compound; method; barrier height for holes going from GeTe to BeO [eV]; barrier height for electrons going from BeO to GeTe [eV]
rhombohedral GeTe (11-20)/BeO (11-20); r²SCAN+rVV10 with HSE06 band edges; 3.77; -5.12